DFT results

hexagonal SrCuBi (P6₃/mmc), (112̄0) surface, thickness t = 6.9 Å by GAM -> WF 3.73 eV
Ag3In (Pmmn), (100) surface, 7.1 Å film by OFR2 -> WF 4.36 eV